DFT results

According to MACE-MPA-0 (machine-learned potential), the (110) surface of L10 NiFe (P4/mmm) (3.6 Å film) has a surface energy σ of 2.1 J m-2.
At the PET-OMat-S (machine-learned potential) level, orthorhombic Fe$_3$CoB$_2$(110) surface (No. 42) (8.8 Å slab) shows a surface energy σ of 2.7 J m-2.
At the PET-OMat-S (machine-learned potential) level, hexagonal cupric sulfide(0001) surface (22.0 Å slab) shows a surface energy σ of 0.6 J m-2.
At the r2SCAN meta-GGA level, rock salt barium sulphide(001) surface (16.1 Å slab) shows a surface energy σ of 0.4 J m-2.
According to PET-OMat-S (machine-learned potential), the (010) facet of orthorhombic cerium monosilicide (CeSi) (No. 62) (5.8 Å slab) has a surface energy σ of 0.8 J m-2.
According to DFT-LDA, orthorhombic TaW$_2$(001) surface (No. 69) (6.7 Å slab) (remark: doubtful: it includes the strain energy of another functional's geometry) has a surface energy σ of 3.7 J m-2.
According to PET-OMat-S+D3(BJ) (machine-learned potential), the (11-20) surface of Ba2OS (R-3m) (8.3 Å film) has a surface energy σ of 0.6 J m-2.
According to vdW-DF, monoclinic IrCoSi$_2$(100) surface (No. 4) (13.7 Å slab) (remark: doubtful: it includes the strain energy of another functional's geometry) has a surface energy σ of 1.9 J m-2.
According to DFT (PBE), PdCoO$_2$ delafossite(11-20) surface (5.6 Å slab) has a surface energy σ of 1.6 J m-2.
According to MACE-MPA-0 (machine-learned potential), C40 niobium disilicide(0001) surface (8.8 Å slab) has a surface energy σ of 1.9 J m-2.
According to DFT (PBE), orthorhombic HgGeSe$_2$(100) surface (No. 31) (3.9 Å slab) (remark: doubtful: it includes the strain energy of another functional's geometry) has a surface energy σ of 0.1 J m-2.
At the PET-OMat-S (machine-learned potential) level, rock salt indium(III) phosphide(110) surface (7.7 Å slab) shows a surface energy σ of 0.5 J m-2. In the lab, InP (F-43m) shows a surface energy of 0.86 J/m² ((110) face, fracture surface energy).
At the DFT (PBEsol) level, rhombohedral antimony(0001) surface (18.4 Å slab) shows a surface energy σ of 0.3 J m-2.
According to rev-vdW-DF2, orthorhombic IrNiGeSi(010) surface (No. 26) (17.8 Å slab) (remark: doubtful: it includes the strain energy of another functional's geometry) has a surface energy σ of 2.7 J m-2.
According to r2SCAN meta-GGA, orthorhombic LaSO(110) surface (No. 64) (5.4 Å slab) has a surface energy σ of 1.0 J m-2.
According to PET-OMat-S (machine-learned potential), the (100) surface of RuGeS (Pmn21) (7.4 Å film) has a surface energy σ of 1.2 J m-2.
At the DFT (PBE) level, rhombohedral ordered PbS$_{0.5}$Se$_{0.5}$(11-20) surface (No. 166) (8.6 Å slab) shows a surface energy σ of 0.2 J m-2.
At the SCAN level, the (10-11) surface of TiO2 (P3121) (7.8 Å film) (remark: doubtful: it includes the strain energy of another functional's geometry) shows a surface energy σ of 0.3 J m-2. Measurements on TiO2 (rutile, P42/mnm) find a mean surface energy of 2.2 J/m² (calorimetry).
At the DFT (PBE) level, 2H-copper indium oxide(11-20) surface (4.9 Å slab) (remark: doubtful: it includes the strain energy of another functional's geometry) shows a surface energy σ of 1.0 J m-2.
At the DFT (PBEsol) level, monoclinic W$_3$Mo$_4$(110) surface (No. 12) (8.6 Å slab) shows a surface energy σ of 3.5 J m-2.
At the DFT (PBE) level, hexagonal TiSiC$_2$(10-10) surface (No. 186) (11.2 Å slab) shows a surface energy σ of 1.9 J m-2.
At the PET-OMat-S (machine-learned potential) level, orthorhombic ordered Mo$_{0.5}$W$_{0.5}$Si$_2$(100) surface (No. 65) (4.5 Å slab) shows a surface energy σ of 2.1 J m-2.
According to PET-OMAD-S (machine-learned potential), the (11-20) surface of HgZnSe2 (P3m1) (4.1 Å film) has a surface energy σ of 0.2 J m-2.
At the DFT (PBE) level, hexagonal LaTiAl$_4$(11-20) surface (No. 191) (4.5 Å slab) (remark: doubtful: it includes the strain energy of another functional's geometry) shows a surface energy σ of 1.2 J m-2.